Calculated properties

Calculations on the aluminum chromium zirconium nitride Al₃CrZr₂₄N₃₂ in I4/mmm with r²SCAN yield a minimum plasma energy over polarizations of 4.89 eV, a second-largest principal plasma energy ħω_p as a fraction of the largest of 0.97, a solar absorptance of a flat surface of 45 %, a T_vis (daylight, 200 nm thick film) of 9 %, a plasmonic quality factor −ε1/ε2 at 555 nm of 0.00 and an optical reflectance for 555 nm light of 10 %.
Calculations on Ti₄ON₄ in I4/mmm with r²SCAN yield a bulk modulus of 259 GPa.
With r²SCAN, we obtain for the (100) surface of TaNiGa in F-43m (no spin) a γ_surf of 2.82 J/m².
With r2SCAN+rVV10, we obtain for Y₁₅Bi₄Mg₅AsSe₁₅ in R3̄m a bulk modulus of 70 GPa.
With r²SCAN, we obtain for BaB6 in Pm-3m a bulk modulus of 150 GPa.
With HSE06, we obtain for Sn₃TeS₆ in C2 a calculated E_gap of 0.79 eV.
With linear response in PBEsol, we obtain for YPt₂B₂C in I4/mmm an EPC constant λ of 1.19.
Calculations on Sr4La5C18 in C2/c with r²SCAN yield a transparency bandwidth above the lowest plasmon energy of 0.49 eV, a photon-energy span of the hyperbolic band of 0.00 eV, a CIELAB chroma of 44, a lightness L* of 42, an a* value of 42 and a yellowness (b*) of 14.
Calculations on the potassium sodium phosphide KNa₂P₉ in P1 (temperature: 300) with Boltzmann equation in PET-MAD, on a structure that the potential relaxed and DFT didn't yield a MLIP-BTE average phonon linewidth normalized by frequency at 300 K of 13.45 %.
Calculations on the titanium vanadium oxide TiV₂O₆ in Amm2 with r2SCAN+U yield a mass per unit volume of 4.50 g/cm3 and an energy relative to competing phases of 13 meV per atom.
With r²SCAN, we obtain for the mercury cadmium zinc selenide HgCd₂ZnSe₄ in I4̄2m a bulk modulus of 54 GPa.
Calculations on Cu3Au3Ta2Te8 in R3m (temperature: 600, bands: hse06, carriers: holes, doping: 19) with phonons at Γ and the response to a field (r2SCAN) yield a static permittivity entered in the AMSET transport calculation of 9.5 and an effective polar optical phonon energy of 12 meV.
Calculations on delafossite AgInO₂ in R3̄m with PBEsol, with HSE06's band energies yield a weighted electron mobility μ(m*_DOS/me)^(3/2) of 72 cm²/Vs and an electron mobility μe in the [001] direction of 470 cm²/Vs.
With r²SCAN, we obtain for Si₁₁As₆H₆F₄ in P3 an ε(0) of 6.9.
Calculations on Al₂GeTe in I4̄2d (carriers: holes, per-atom: 0.1) with r²SCAN yield a superconducting Tc at 0.1 holes/atom (r2SCAN) of 2.6 K, a superconducting Tc from an anisotropic r2SCAN calculation at a hole concentration of 0.1 per atom of 2.6 K, a λ (r2SCAN, 0.1 holes/atom) of 0.60 and a r2SCAN ωln for hole doping of 0.1 per atom of 12.0 meV.
Calculations on Cu2CdGeSeS3 in Cm with r²SCAN yield a λ (r2SCAN, 0.1 holes/atom) of 0.26, a r2SCAN ωln for hole doping of 0.1 per atom of 13.4 meV, a superconducting Tc from an anisotropic r2SCAN calculation at a hole concentration of 0.1 per atom of 0.0 K and a superconducting Tc at 0.1 holes/atom (r2SCAN) of 0.0 K.